DFT results

* atomic C on C-precovered Ir(111) (3.9 C/nm²), supercell area of 1.03 nm²: rev-vdW-DF2 (remark: this method missed its lab check on clean surfaces; the search may have missed a lower arrangement of the layer) formation energy (against CH4(g) and H2(g)) 2.18 eV, change in adsorption energy from the clean surface (positive if weaker) 0.80 eV
* fragmentation of surface-bound SiBrCH3 into surface-bound CH3 and SiBr on the silicon-terminated (10-11) face of MoSi2 in its hexagonal form: RPBE//rev-vdW-DF2 (remark: not checked against measurements) reaction energy (each species adsorbed separately) -0.25 eV
* SOCl2 adsorbed on amorphous HfO2 with 6.7 OH per nm², coverage 0.84 per nm², reacted: split into SO2Cl (with O from the surface, on Hf) and Cl (on Hf), 1 S-Cl bond opened: r²SCAN+rVV10 (remark: not checked against measurements; one small patch, and a learned potential made the glass; other products may be lower) reactive adsorption energy from the gas (negative if exothermic) -1.93 eV
* methylated amorphous SiO2 (a model of SiOCH), with 2.8 Si-CH3 and 1.4 OH per nm², reaction O-H* + SiH3(NSi2H6) → O-SiH3* + disilazane, 1.45 nm² cell: r²SCAN+rVV10 (remark: this method missed its lab check on barriers; one patch of a glass that a learned potential made; the slab may have a lower form) activation barrier (from the adsorbed state) 0.98 eV, transition-state energy (relative to the separated reactants) 0.45 eV
* sapphire (alumina), N–H defect pair (N_O–H_i), charge 0, atom: O with 4 Al at 1.84 to 2.02 Å, 2.7 Å from the defect: r²SCAN ΔSCF (remark: such values missed their lab check) core-level O 1s binding-energy shift (relative to the perfect crystal) -0.13 eV, initial-state part of the O 1s shift (relative to the perfect crystal) -0.10 eV, final-state (screening) part of the O 1s shift (relative to the perfect crystal) -0.03 eV
* Si-doped tetragonal Hf0.5Zr0.5O2 (P42/nmc) with 12.5% of the cation sites substituted, stress-free, Hf14Zr14Si4O64 SQS supercell, one configuration: r²SCAN+rVV10 (remark: the tetragonal cell is distorted, and is tetragonal only on average) effective coordination number of O 2.7, mean bond length of O 2.014 Å
* amorphous 3:1:1 indium-gallium-zinc oxide, O atom (neighbours Ga at 1.82 Å (which has 5 O), Zn at 1.93 Å (4 O), In at 2.11 Å (5 O); 2.78 Å from the defect) at an O vacancy (charge +2; the missing O was bonded to 2 In and 1 Zn; nearest metals In at 2.6 Å, In at 2.6 Å, Zn at 2.9 Å, Ga at 3.1 Å and In at 3.5 Å), 1 eV smearing, energy calibration from the experimental ZnO peak position: r²SCAN with half a core hole (remark: not checked against measurements; a learned potential made the glass; includes a lasting rearrangement of the glass) peak cross-section of the O K-edge absorption (1st of 3 peaks) 0.75 Mb, peak cross-section of the O K-edge absorption (2nd of 3 peaks) 1.06 Mb, peak cross-section of the O K-edge absorption (3rd of 3 peaks) 0.62 Mb
* gaseous Ga(OH)⁺, doublet, cation of: hydroxogallium: ωB97X-D3(BJ) Hirshfeld charge on the Ga atom 1.01 e, Hirshfeld charge on the hydroxo ligand -0.01 e, Hirshfeld spin population on the Ga atom 0.72, Hirshfeld spin population on the hydroxo ligand 0.28